Simulation summary

We ran HISS on SrCuO2 in Cmcm (-2% uniaxial strain along [010]) and found that its largest local spin magnetic moment μ_spin is 0.763 Bohr magnetons, its elastic strain energy is 2.453 meV atom⁻¹ and its σ (uniaxial, tension positive) is -2.879 GPa.